LiBaYICl5 (space group P1) was studied in r2SCAN meta-GGA, where its computed energy gap equals 4.51 eV. Within r2SCAN meta-GGA, CeZnIn (space group P63/mmc) (+2.25% biaxial strain in the (11-20) plane, other dimensions held) (remark: doubtful: it relaxed to a cell whose proportions differ from the given one's by over 8%) is found to have a computed energy gap of 0.00 eV.